{"formula": "wurtzite HgTe", "sg": "P63mc", "xc": "B3PW91", "remark": "doubtful: the run may have ended in a false, metastable or unconverged electronic or spin state", "calculated band gap [eV]": 0.00, "observed": "HgTe (phase not stated): band gap 0.0 eV (zero-gap material)"}
{"formula": "cubic V3Co", "sg": "No. 223", "case": "-1% biaxial strain in the (110) plane", "xc": "MEAM (force field)", "volume [Å³/atom]": 12.8}